Calculated properties

Compound; Case; Method; Remark; Distance from the emptied site to the nearest Ru (after relaxation) [Å]; Distance from the emptied site to the nearest O (after relaxation) [Å]; Distance from the emptied site to the nearest Hf (after relaxation) [Å]
a shorted capacitor of polar (Pca21) HfO2 (111) between Ru(0001) electrodes; 6 cation planes thick, hcp Ru strained to fit the film, abrupt single-domain model, polarization counted from cubic fluorite, polarized from bottom to top, with one O vacancy in the outermost layer at the bottom interface, one per 45 Å², neutral cell; r²SCAN+rVV10; not checked against measurements; 1.78; 2.19; 2.02